cubic perovskite NiAgF3 (Pm-3m) by mBJ → theoretical excess of the least direct gap over the band gap in mBJ 0.05 eV
SrLiN (Pnma) by r²SCANh → net magnetic moment 0.00 μB per atom
SnKCsI (F-43m) by r²SCAN+rVV10 → net magnetic moment 0.00 μB per atom
AgRuF8 (P4/nmm) by GGA-PBE → volume 21.6 Å³ per atom
Al2CaBaO5 (P4/mmm) by GGA-PBE → formation energy -2.86 eV per atom
RuCoSr2O6 (C2/m) by r²SCAN+rVV10 → largest atomic moment 2.83 μB, magnetisation 0.00 T, lead of parallel spins over the best other order -73 meV per magnetic atom
Ga9Fe2 (I4/mmm) by GGA-PBE → net magnetic moment 0.00 μB per atom
Bi11Sb (Pm) by HSE → theoretical band gap 0.00 eV
Ru2LaAs2 (I4/mmm) by r²SCAN+rVV10 → volume 18.8 Å³ per atom
LuPbNaF6 (P3) by PBE0 → volume 13.3 Å³ per atom
NiAgCs2F6 (I4/mmm) by r²SCAN+U → theoretical band gap 0.43 eV
Bi2LaLiCs2 (P3m1) by HSE → theoretical band gap 0.00 eV
Sr2MnTaO6 (I4/m) by r²SCAN+U+rVV10 → largest atomic moment 3.30 μB, magnetisation 0.00 T, lead of parallel spins over the best other order -6 meV per magnetic atom
SnSrF4 (P4/nmm) by r²SCAN+rVV10 → formation energy -3.36 eV per atom
CrGe2O6 (P4_2/mnm) by r²SCAN+U (remark: the magnetic order is undecided) → net magnetic moment 0.00 μB per atom
InBiCs2I6 (Fm-3m) by HSE → theoretical least direct gap 0.45 eV
HfTa2V6 (Imma) by GGA-PBE → density 10.07 g/cm³, cohesive energy 6.16 eV/atom, states at Fermi level 1.93 per eV per atom
TiNiNaCl7 (P-1) by GGA-PBE → net magnetic moment 0.10 μB per atom
YHBr (R-3m) by rev-vdW-DF2 → volume 20.0 Å³ per atom
Ni2LaSb2 (P4/nmm) by r²SCAN+rVV10 → volume 20.0 Å³ per atom
Pd3Ni2CuTe4 (Cm), no spin by r²SCAN → shear modulus 22 GPa, Young's modulus 62 GPa
BaNi2Ge2 (C2/m) by r²SCAN+rVV10 → net magnetic moment 0.00 μB per atom
CsMnCl3 (R-3m) by GGA-PBE → formation energy -1.54 eV per atom [observed: formation enthalpy = -228.8 kcal/mol (CsMnCl3-I, rhombohedral, 298 K, solution calorimetry)]
plumboselite (Pb3O5Se) (Cmc2_1) by r²SCAN+rVV10 → energy above competing phases -19 meV/atom